{"compound": "trigonal Hg2Hf2Sc3B8", "space_group": "P-3m1", "method": "r2SCAN", "formation enthalpy [eV atom⁻¹]": -0.8}
{"compound": "cubic Hg3Te2Cl2", "space_group": "I2_13", "method": "a learned potential, on slabs that it relaxed and DFT didn't", "area-weighted surface energy of the Wulff shape (MLIP-relaxed slabs, no DFT relaxation) [J/m2]": 0.35, "Wulff area fraction of the main facet family from slabs relaxed with a machine-learning potential but not with DFT [%]": 84, "equilibrium crystal shape (ECS) flatness (slabs relaxed by ML potential, not DFT)": 1, "Wulff shape elongation (MLIP-relaxed slabs, no DFT relaxation)": 1, "Wulff shape sphericity (MLIP-relaxed slabs, no DFT relaxation)": 0.93}
{"compound": "Ni4Cu4Bi3Sb", "space_group": "Fm-3m", "method": "r2SCAN", "volume per atom [Å^3/atom]": 17}
{"compound": "orthorhombic Ti4MgN5", "space_group": "Immm", "system": "(0 1 0)-oriented surface", "method": "r2SCAN", "surface energy σ [J/m2]": 1.4}